formula & space group & method & volume [Å³/atom] \\
\hline
BeGe$_{2}$Si$_{3}$As$_{2}$ & P$\bar{4}$m2, No. 115 & DFT (r2SCAN) & 20.1 \\